First-principles data

Within optPBE-vdW, Sc4RhPd2Ga (space group R-3m) is found to have a density of states within about 0.4 eV of the Fermi level of 0.649 states/eV per atom.